{"compound": "(011) triclinic Sc₁₇Ti₄Ta₄C₂₁ surface", "space_group": "P-1", "method": "r²SCAN", "specific surface energy [J/m^2]": 2.09}
{"compound": "rhombohedral Ga₁₅PbSnSb₁₅", "space_group": "R3m", "method": "r2SCAN+rVV10", "net magnetic moment μ [μB per atom]": 0.00}
{"compound": "(110) orthorhombic K₂MgAu₉ surface", "space_group": "Pmmm", "method": "RPBE", "RPBE molecular adsorption energy of O₂ [eV]": -1.14}
{"compound": "trigonal Ca₅V₄O₁₅", "space_group": "P321", "method": "r²SCAN", "electronic contribution to the dielectric constant from r2SCAN": 6.04}
{"compound": "rhombohedral KNa₂LaPd₆B₂", "space_group": "R3m", "method": "r²SCAN", "cell volume per atom [Å³ per atom]": 18.6}
{"compound": "(01-11) trigonal TeS surface", "space_group": "P3₁21", "method": "r2SCAN+rVV10", "specific surface energy [J/m^2]": 0.26}
{"compound": "rhombohedral Th₄C₃N", "space_group": "R-3m", "method": "r²SCAN", "shear elastic modulus [GPa]": 79, "modulus of elasticity in tension [GPa]": 201}
{"compound": "monoclinic CsHf₁₆Si₁₆Sb₉Te₇", "space_group": "Cm", "method": "r2SCAN+rVV10", "crystallographic density Dx [g/cm^3]": 7.79, "signed distance to the hull of all other phases (positive above) [meV per atom]": 36, "cohesive energy per atom [eV atom⁻¹]": 5.31, "Fermi-level density of states [per eV per atom]": 0.24}
{"compound": "tetragonal germanium disulfide (GeS₂)", "space_group": "I-42d", "system": "neutral V_{Ge} defect", "method": "r²SCAN", "total magnetic moment difference (cell with one vacancy minus perfect cell) [Bohr magnetons]": 0.00}
{"compound": "TmPt4In", "space_group": "F-43m", "system": "compare: mixture", "method": "BEEF-vdW against the same mixture", "BEEF-vdW energy relative to the mixture of competing phases [meV per atom]": 114}
{"compound": "monoclinic KSc₂₀Se₃₀", "space_group": "P2/m", "method": "r²SCAN", "formation enthalpy [eV atom⁻¹]": -1.93}
{"compound": "(110) orthorhombic NaGaSe₂ surface", "space_group": "Pna2₁", "method": "r2SCAN+rVV10", "remark": "perhaps lowered by a distortion", "specific surface energy [J/m^2]": 0.43}